{"formula": "calcium fluoride", "sg": "Fm-3m", "case": "Y-for-Ca substitution adjacent to an Y-for-Ca substitution", "xc": "PBE0", "remark": "the host may rearrange around Y_Ca–Y_Ca(-2); the host may rearrange around Y_Ca(-1)", "binding energy (positive if they attract) (Y_Ca(-1) + Y_Ca(-1) → Y_Ca–Y_Ca(-2)) [eV]": 0.44}
{"formula": "litharge (lead(II) oxide)", "case": "Tb-for-Pb substitution", "xc": "r2SCAN+rVV10 with HSE06 band edges", "remark": "further charges may be stable; 4f levels left out", "transition level above valence band (+1/0) [eV]": 1.83, "transition level below conduction band (+1/0) [eV]": 0.06}
{"formula": "Lu₂Ti₄O₁₁", "sg": "C2/c", "case": "Ti self-interstitial, growth conditions giving the lowest defect formation energy", "xc": "r2SCAN with HSE06 band edges", "remark": "further charges may be stable", "formation energy with Fermi level in mid gap [eV]": -3.48}
{"formula": "TaFe₀.₇₅Ru₀.₂₅P", "sg": "Pnma", "case": "disordered solid solution", "xc": "r2SCAN meta-GGA", "mixing energy [meV/atom]": 14.7, "interaction parameter [eV per shared site]": 0.235, "density [g/cm³]": 12.03, "volume above Vegard's law [%]": 0.3}
{"formula": "Y2MoO3(SeO3)3", "sg": "P-1", "case": "interstitial Mo, in the growth that favours it most", "xc": "r2SCAN with HSE06 band edges", "formation energy with Fermi level in mid gap [eV]": 5.22}
{"formula": "ZnInGeAs₃", "sg": "Cm", "case": "Sb-for-Ge substitution", "xc": "HSE06 hybrid DFT", "transition level above valence band (+1/0) [eV]": 0.30, "transition level below conduction band (+1/0) [eV]": 0.00}
{"formula": "α-VO(TeO₃)", "case": "(010)-oriented surface, top layer O, then V, Te and O, from the bulk band edges", "xc": "r2SCAN+U", "ionization energy [eV]": 6.56}
{"formula": "C₁₆H₂₀Cl₂FeMnN₆O₂", "sg": "P-1", "case": "(010)-oriented surface, top layer H, then N", "xc": "r2SCAN+rVV10", "calculated gap at face [eV]": 2.69}
{"formula": "Pt₉Ga₃B₄", "sg": "P-62c", "case": "B–Ga antisite pair, charge: 0", "xc": "r2SCAN meta-GGA", "energy to exchange two nearby atoms [eV]": 1.55}
{"formula": "D019 Co3Pt", "sg": "P63/mmc", "case": "dilute Mn solute", "xc": "r2SCAN meta-GGA", "remark": "it replaces Co; with a chemical potential of -0.1 eV for the replaced atom", "heat of solution from its element [eV]": -0.17}
{"formula": "shcherbinaite (vanadium pentoxide)", "case": "H in an interstitial position, growth conditions giving the lowest defect formation energy", "xc": "r2SCAN+rVV10 with HSE06 band edges", "formation energy with Fermi level at valence band top (charge +1) [eV]": -2.25, "formation energy with Fermi level at valence band top (charge 0) [eV]": 0.19}
{"formula": "BaGeSiS₄", "sg": "P2₁/m", "case": "As-for-Ge substitution", "xc": "r2SCAN+rVV10 with HSE06 band edges", "remark": "further charges may be stable", "transition level above valence band (+1/-1) [eV]": 1.95, "transition level below conduction band (+1/-1) [eV]": 1.45}
{"formula": "Si₂Se", "sg": "Cmcm", "case": "As-for-Se substitution", "xc": "r2SCAN+rVV10 with HSE06 band edges", "transition level above valence band (0/-1) [eV]": 0.39, "transition level below conduction band (0/-1) [eV]": 0.11}
{"formula": "MgAlCrO₄ spinel", "sg": "Imma", "case": "(013)-oriented surface, top layer a half layer of Cr, then 2 O, from the bulk band edges", "xc": "r2SCAN+U", "electron affinity [eV]": 2.22}
{"formula": "Zr₂NiP", "sg": "P2₁/m", "case": "(100)-oriented surface, top layer P, then Zr", "xc": "r2SCAN meta-GGA", "outer atoms move out from slab middle (P) [Å]": -0.11}
{"formula": "La₂Fe₂S₅", "sg": "Cmc2₁", "xc": "r2SCAN meta-GGA", "net magnetic moment [μB/atom]": 0.00}
{"formula": "Cu₂ZnSnSe₃S", "sg": "P1", "case": "Sn vacancy", "xc": "r2SCAN with HSE06 band edges", "remark": "further charges may be stable", "unpaired electrons (charge +2)": 0.00, "unpaired electrons (charge +1)": 1, "unpaired electrons (charge -2)": 0.00}
{"formula": "Sr6SeS5", "sg": "C2/m", "case": "Li on Sr's site, site 8j at 0.25 0.33 0.75", "xc": "r2SCAN+rVV10 with HSE06 band edges", "unpaired electrons (charge +3)": 0.00, "unpaired electrons (charge 0)": 1, "unpaired electrons (charge -1)": 0.00}
{"formula": "BaLaSi₂", "sg": "Cmcm", "case": "(010)-oriented surface, top layer Ba, then 2 Si", "xc": "r2SCAN meta-GGA", "surface energy [J/m2]": 0.49}
{"formula": "Mg₃ZnTe₄", "sg": "P-43m", "case": "Zn vacancy", "xc": "r2SCAN+rVV10 with HSE06 band edges", "transition level above valence band (-1/-2) [eV]": 1.34, "transition level below conduction band (-1/-2) [eV]": 1.48}
{"formula": "La₅Sn₃C", "sg": "P6₃/mcm", "case": "(0001)-oriented surface, top layer La₂C, then La₃Sn₃", "xc": "r2SCAN meta-GGA", "work function [eV]": 2.00}
{"formula": "Cd₃BeTe₄", "sg": "P-43m", "case": "(110)-oriented surface, top layer Te, then 2 Cd, from the bulk band edges", "xc": "r2SCAN+rVV10", "electron affinity [eV]": 3.76}
{"formula": "Y₃TaO₇", "sg": "Cmcm", "case": "(110)-oriented surface, top layer a half layer of O, then 3 O, from the bulk band edges", "xc": "r2SCAN meta-GGA", "electron affinity [eV]": 2.94}
{"formula": "wurtzite aluminum nitride", "case": "O-for-N substitution adjacent to a N self-interstitial", "xc": "PBE0", "remark": "O_N–N_i(-2) has rearranged away from the named sites", "binding energy (positive if they attract) (O_N(+1) + N_i(-3) → O_N–N_i(-2)) [eV]": 4.63}
{"formula": "barium hexafluorogermanate", "sg": "R-3m", "case": "(10-10)-oriented surface, top layer F (out of 3 F), then 2 F (out of 3 F) and BaGe, from the bulk band edges", "xc": "r2SCAN meta-GGA", "ionization energy [eV]": 9.62}
{"formula": "β-Au₂Al", "case": "(010)-oriented surface, top layer Au, then Al", "xc": "r2SCAN meta-GGA", "tensile surface stress averaged over directions [N/m]": -0.4}
{"formula": "BaMgBiF", "sg": "P4/nmm", "case": "(102)-oriented surface, top layer MgF, then Bi", "xc": "r2SCAN+rVV10", "outer atoms move out from slab middle (Mg) [Å]": -0.15, "outer atoms move out from slab middle (F) [Å]": -0.17}
{"formula": "YbRh₂Ge₂", "sg": "I4/mmm", "case": "(101)-oriented surface, top layer Rh, then Ge and, on the other side, top layer Yb, then Rh", "xc": "r2SCAN meta-GGA", "mean surface energy [J/m²]": 1.67, "mean tensile surface stress averaged over directions [N/m]": 0.7}
{"formula": "Y₂Zr₈O₁₉", "sg": "P-4m2", "case": "(001)-oriented surface, top layer O, then Zr, O, O and Zr, from the bulk band edges", "xc": "r2SCAN meta-GGA", "electron affinity [eV]": 4.88}
{"formula": "Cd2B2O5", "sg": "P-1", "case": "interstitial O", "xc": "DD-RSH-CAM", "transition level above valence band (+1/0) [eV]": 2.27, "transition level below conduction band (+1/0) [eV]": 4.00, "transition level above valence band (0/-2) [eV]": 3.51, "transition level below conduction band (0/-2) [eV]": 2.75}
{"formula": "LaSiBO₅ stillwellite", "sg": "P3₁", "case": "Eu-for-La substitution, growth conditions giving the lowest defect formation energy", "xc": "r2SCAN with HSE06 band edges", "formation energy with Fermi level in mid gap [eV]": 0.02}
{"formula": "CaFeO₂Cl", "sg": "C2/m", "case": "(10-1)-oriented surface, top layer Cl, then FeO₂", "xc": "r2SCAN+U", "moment within spheres of topmost atoms (Fe) [μB]": 3.66}